DFT results

[LDA] TiPtSiGe (Pmn2_1) (remark: doubtful: it includes the strain energy of another functional's geometry): heat of formation = -0.59 eV atom⁻¹